1. Ni6FeMn (Fm-3m): PBEsol lattice parameter a 6.997 angstrom
2. TaAs2 (C2/m), niobium-for-tantalum substitution (Nb_{Ta}), x_Nb = 16.7%: PBEsol lattice parameter a 9.335 angstrom, b-axis length 3.378 angstrom, c lattice constant 7.756 angstrom, mean distance between the dopant and its 11 nearest neighbours 2.840 angstrom, change in average atomic volume 0.071 %
3. C2Si (P3m1), under -1.2% of biaxial strain in the (0001) plane ({111} on the underlying cubic axes): PBE lattice parameter a 2.906 angstrom, c lattice constant 7.221 angstrom
4. NiFeP (P-62m): PBE lattice parameter a 5.782 angstrom, c lattice constant 3.407 angstrom
5. AlIn2Sc3N6 (C2/m), carbon-for-nitrogen substitution (C_{N}) (next to 2 Al, 1 In and 3 Sc), x_C = 16.7%: LDA lattice parameter a 16.54 angstrom, b-axis length 3.176 angstrom, c lattice constant 5.377 angstrom, mean distance between the dopant and its 6 nearest neighbours 2.236 angstrom, change in average atomic volume 1.958 %
6. ordered GaSb0.75P0.25 (P-43m): r²SCAN lattice parameter a 5.963 angstrom
7. zinc-blende CdSe (F-43m): PBE lattice parameter a 6.184 angstrom, mass density 5.375 g/cm3, mean nearest-neighbour distance 2.678 angstrom, mean Se–neighbor distance (4 nearest neighbors) 2.678 angstrom; vs measured: a = 6.05 Å (sphalerite, 298 K), density 5.67 g/cm³ (zincblende)
8. MoP (P3m1), (0001) biaxial strain, ε∥ = -0.8%: PBE lattice parameter a 3.215 angstrom, c lattice constant 3.211 angstrom
9. ordered InSb0.5As0.5 (P-4m2), zinc-for-indium substitution (Zn_{In}), x_Zn = 6.25%: r²SCAN lattice parameter a 4.450 angstrom, c lattice constant 6.313 angstrom, mean distance between the dopant and its 4 nearest neighbours 2.571 angstrom, change in average atomic volume -1.754 %
10. ordered Ga0.5Al1.5BN3 (Cm), zinc-for-aluminum substitution (Zn_{Al}) (site 3 of 3), 1-in-9 replacement: PBEsol lattice parameter a 10.92 angstrom, b-axis length 2.909 angstrom, c lattice constant 7.034 angstrom, mean distance between the dopant and its 4 nearest neighbours 1.965 angstrom, change in average atomic volume 0.482 %
11. CdSb (Pbca), aluminum-for-cadmium substitution (Al_{Cd}), x_Al = 12.5%: r²SCAN lattice parameter a 6.477 angstrom, b-axis length 8.325 angstrom, c lattice constant 8.666 angstrom, mean distance between the dopant and its 5 nearest neighbours 2.863 angstrom, change in average atomic volume -0.709 %
12. ordered In0.5Ga0.5As (P-4m2): PBEsol lattice parameter a 4.149 angstrom, c lattice constant 17.68 angstrom
13. ordered Mg0.5Zn0.5O (P3m1): r²SCAN lattice parameter a 3.261 angstrom, c lattice constant 5.134 angstrom
14. NbS2, two-dimensional (2D) nanosheet: r²SCAN lattice parameter a 3.352 angstrom, thickness between the outermost atoms 3.099 angstrom
15. BiAu3 (Pmmn): PBEsol lattice parameter a 4.574 angstrom, b-axis length 5.845 angstrom, c lattice constant 6.069 angstrom, mass density 16.37 g/cm3, mean nearest-neighbour distance 2.872 angstrom, shortest interatomic contact 2.821 angstrom
16. ordered Cd0.5Zn0.5Te (P3m1), arsenic-for-tellurium substitution (As_{Te}) (next to 1 Cd and 3 Zn), x_As = 25%: r²SCAN lattice parameter a 4.299 angstrom, c lattice constant 7.425 angstrom, mean distance between the dopant and its 4 nearest neighbours 2.546 angstrom, change in average atomic volume -6.669 %